Formula & System & Theory & Remark & Upper-bound log10 k(p→∞) at 200 °C, with k in s⁻¹ & Upper-bound log10 k(p→∞) at 300 °C, with k in s⁻¹ & Upper-bound log10 k(p→∞) at 400 °C, with k in s⁻¹ \\
\hline
gas-phase reaction InF2(OH) → InF2 + OH & - & a collision-limit estimate on ωB97M(2)//PBE0-D3(BJ) & not checked against measurements & -19.8 & -13.3 & -8.8 \\
gas-phase reaction InBr3(thf) → InBr3 + THF & thf: tetrahydrofuran & a collision-limit estimate on ωB97M-V//PBE0-D3(BJ) & not checked against measurements & 6.5 & 8.6 & 10.0 \\
gas-phase reaction [NbF5]2 → 2 NbF5 & - & a collision-limit estimate on ωB97M(2)//PBE0-D3(BJ) & not checked against measurements & 7.7 & 9.6 & 10.9 \\
gas-phase reaction Si(NMe2)3(OMe) → Si(NMe2)2(OMe) + NMe2 & - & a collision-limit estimate on CCSD(T)//PBE0-D3(BJ) & not checked against measurements & -25.9 & -17.8 & -12.2 \\
the gas-phase reaction [Zn(NHMe)2]2 → 2 Zn(NHMe)2 & - & a collision-limit estimate on ωB97M-V//PBE0-D3(BJ) & not checked against measurements & 3.4 & 6.2 & 8.1 \\
gas-phase reaction SbH2(nPr) → SbH2 + nPr & - & a collision-limit estimate on r2SCAN-D4//PBE0-D3(BJ) & not checked against measurements & -3.5 & 0.4 & 3.1 \\
gas-phase reaction Mo(NH2)4 → Mo(NH2)3 + NH2 & - & a collision-limit estimate on PBE0-D3(BJ) & not checked against measurements & -11.4 & -5.9 & -2.1 \\
gas-phase reaction Zn(iBu)2 → Zn(iBu) + iBu & - & a collision-limit estimate on PBE0-D3(BJ) & not checked against measurements & -9.8 & -4.4 & -0.6 \\